Simulation summary

## Sr3Ca5Mn8O24 [P4/mmm]
HSE06 hybrid DFT results
sizes of the largest moments within atomic spheres (Mn): 2.53 μB